{"formula": "Al8P7As", "sg": "P3m1", "xc": "PBEsol", "total (electronic + ionic) dielectric constant": 10.8}
{"formula": "Al5P3Sb2", "sg": "R3m", "xc": "PBEsol", "lowest zone-center optical phonon frequency (negative if imaginary) [cm^-1]": 38.89}
{"formula": "half-Heusler TiPtGe", "sg": "F-43m", "case": "-0.75% uniaxial strain along [110]", "xc": "GW (G0W0@HSE06)", "calculated energy band gap [eV]": 1.42}
{"formula": "IrPt3Rh4", "sg": "R-3m", "case": "P = 1.5 GPa", "xc": "PET-OMat-S (machine-learned potential)", "volume per atom [Å³ per atom]": 14.6}
{"formula": "Mg3Zn2O5", "sg": "C2/m", "xc": "r²SCAN+D4", "remark": "doubtful", "hole effective mass mh* harmonically averaged over directions [m₀]": 1.007}
{"formula": "ZnGeP2", "sg": "P-4m2", "case": "+1% biaxial strain in the (001) plane", "xc": "MN12-SX", "calculated energy band gap [eV]": 0.55, "observed": "unstrained ZnGeP2 (chalcopyrite, I-42d): band gap = 2.2 eV (298 K)"}
{"formula": "Au2CdSiTe4", "sg": "I-42m", "xc": "sX-LDA", "calculated energy band gap [eV]": 0.32}
{"formula": "Fe2Pd3Cu", "sg": "P4/mmm", "xc": "r2SCAN", "volume per atom [Å³ per atom]": 13.6}
{"formula": "Li2LaAlO4", "sg": "I-42m", "case": "+0.8% biaxial strain in the (110) plane", "xc": "r2SCAN", "lowest zone-center optical phonon frequency (negative if imaginary) [cm^-1]": 172.4, "mean clamped-ion dielectric constant": 3.531, "orientationally averaged refractive index in the long-wavelength limit": 1.879}
{"formula": "ZrVS3Te", "sg": "P3m1", "xc": "vdW-DF2", "average DOS within approximately ±0.2 eV of the Fermi level [states/eV per atom]": 0.668, "electron spin polarization in an energy window around EF [%]": 81.33, "maximum local spin moment [Bohr magnetons]": 1.324}
{"formula": "Cs2OsO2Cl4", "sg": "C2/m", "xc": "r²SCAN+D3(BJ)-ATM", "E_form [eV per atom]": -1.56}
{"formula": "LaEuPo2", "sg": "P4/mmm", "xc": "r2SCAN", "E_form [eV per atom]": -1.59}
{"formula": "LaZr3", "sg": "Cmmm", "xc": "LDA", "average DOS within approximately ±0.2 eV of the Fermi level [states/eV per atom]": 1.349, "Fermi velocity averaged over the Fermi surface [10⁵ m/s]": 3.627}
{"formula": "CaCdOS", "sg": "P6_3mc", "xc": "PBEsol", "volume per atom [Å³ per atom]": 19.1}
{"formula": "CoSnF6", "sg": "R-3", "xc": "MACE-MPA-0 (machine-learned potential)", "remark": "without LO-TO splitting", "highest phonon wavenumber at q = 0 (without LO–TO splitting) [cm^-1]": 585}
{"formula": "Ga2Al2AsSb3", "sg": "R3m", "xc": "PET-OMat-S (machine-learned potential)", "polycrystalline shear modulus in the Voigt-Reuss-Hill approximation [GPa]": 29.10, "isotropic Young's modulus in the Voigt–Reuss–Hill (VRH) scheme [GPa]": 72.93, "elastic constant C11 [GPa]": 91.91, "elastic constant C12 [GPa]": 29.96, "elastic constant C13 [GPa]": 24.22, "elastic constant C33 [GPa]": 102.3}